Simulation summary

At the ωB97X-D3(BJ) level, the first-order saddle point on the gas-phase protolysis pathway from GaH2F + H2 to GaH3 + HF (on the singlet surface) shows a Ga-F distance (breaking bond) of 2.02 Å, a Ga-F Mayer bond order (breaking bond) of 0.45, a H-H distance (breaking bond) of 1.05 Å, a H-H Mayer bond order (breaking bond) of 0.41, a Ga-H distance (forming bond) of 1.77 Å and a Ga-H Mayer bond order (forming bond) of 0.52.